r²SCAN gives Al2InPt8 (C2/m) a bare plasma frequency ωpl of 3.83 eV, a r.m.s. Fermi speed of 3.85 ×10⁵ m/s, an electrical resistivity times electron MFP of 14.5 ×10⁻¹⁶ Ω m², a plasma frequency along the direction where it is lowest of 3.44 eV, a maximum Drude plasma frequency of 4.36 eV and a ρ × λ (best axis) of 11.7 ×10⁻¹⁶ Ω m². HSE predicts that ZnV3O13P3 (P21) has a calculated minimum direct band gap of 2.32 eV. r2SCAN+U predicts that Fe3O2F4 (Pm) has a Weiss constant θ of -772 K. r2SCAN+rVV10 gives RhTl2Br6 (Fm-3m) an Im ε_inter at ħω = 3 eV of 5.7 and an Im ε_inter at ħω = 5 eV of 9.2. r²SCAN predicts that Bi2NdO4Br (P4/mmm) has a principal component of the electric field gradient at the bismuth site of -19.8 ×10²¹ V/m², a ηQ(Bi) of 0.00, a magnitude of the Bi quadrupole coupling constant of 202 MHz, a max. NQR freq. (Bi) of 33.7 MHz, a principal component of the electric field gradient at the oxygen site of 7.46 ×10²¹ V/m² and a ηQ(O) of 0.87. r²SCAN gives Sr3ScNb2O9 (P-3m1) a lightness (L*) of 30, a CIE 1976 a* coordinate of -4, a b* (CIELAB color) of -13 and a C* value in CIELAB color space of 14. r2SCAN+rVV10 predicts that Tl2HF3 (Immm) has a volume of 18.0 Å^3/atom. r²SCAN gives SrRbBO3 (P63/mmc) a volume of 15.7 Å^3/atom. r²SCAN predicts that LaRh2GeBi (P4/nmm) has a ηQ(Bi) of 0.00, a magnitude of the Bi quadrupole coupling constant of 58.7 MHz and a max. NQR freq. (Bi) of 9.78 MHz. r2SCAN+rVV10 gives ZnCuPt2Ba4 (P-6m2) a mean Bader charge on barium atoms of 0.84 e, a mean Bader charge on platinum atoms of -1.48 e, a mean Bader charge on copper atoms of -0.30 e and a mean Bader charge on zinc atoms of -0.10 e. r²SCAN gives ZnZr2Sc (Immm) a volume-normalized absorption cross section of a small nanosphere in water (400–700 nm) of 14 μm²/μm³ and a volume-normalized absorption cross section of a small nanosphere in water (700–1350 nm) of 4.8 μm²/μm³. HSE gives Zn3AcN3 (P63/m) a calculated minimum direct band gap of 1.50 eV, a calculated E_gap with SO coupling of 1.50 eV and a calculated minimum direct band gap with spin-orbit coupling of 1.50 eV. r²SCAN gives Ag3SrGe2 (C2/m) a reflectivity (450 nm) of 41 %, a reflectivity (550 nm) of 44 %, a reflectivity (633 nm) of 49 % and a reflectivity (650 nm) of 50 %. HSE gives GaK6P5 (Pmmn) a calculated E_gap of 0.73 eV. r2SCAN+U gives V2AuO6 (P-1) a principal component of the electric field gradient at the vanadium site of 1.71 ×10²¹ V/m², a ηQ(V) of 0.63, a magnitude of the V quadrupole coupling constant of 2.15 MHz and a max. NQR freq. (V) of 0.441 MHz. r2SCAN+rVV10 shifted to the HSE06 gap gives inverse perovskite potassium auride oxide a long-wavelength refractive index of 2.05, an optical permittivity ε_opt of 4.19, a real refractive index (589 nm) of 2.16, a direct absorption onset at α = 1 μm⁻¹ of 1.52 eV, a calculated offset of the absorption onset above the band gap of 0.07 eV and a direct absorption onset at α = 10 μm⁻¹ of 2.37 eV.